Simulation summary

optB88-vdW run on MgZnSe2 (R-3m), P substituting for Se, 1 in 26 finished: calculated largest spacing between adjacent energy levels near the Fermi level = 0.249 eV, calculated highest occupied to lowest unoccupied eigenvalue gap = 0.000 eV
PBEsol run on beta-InGaO₃, (100) face, 12.7 Å film finished: VBM depth below vacuum = 6.75 eV
r²SCAN run on cubic LaB₁₂ (Fm3̄m, #225), (001) face, 7.6 Å film finished: density of electronic states g(E) within roughly 0.2 eV on either side of the Fermi level = 0.395 states/eV per atom
LDA run on trigonal ordered Hg₀.₅Zn₀.₅S₀.₅Se₀.₅ (P3m1, #156), Bi_Zn center, 1 in 9 finished: calculated highest occupied to lowest unoccupied eigenvalue gap = 0.000 eV